DFT results

Within DFT (r2SCAN), Ga7NP3Sb3 (space group R3m) is found to have a density of 5.066 g/cm³, a mean distance to the nearest neighbour of 2.342 Å, a lattice constant a of 3.976 Å, a lattice constant c of 68.99 Å and a mean distance from the Sb site to its 4 nearest neighbours of 2.581 Å.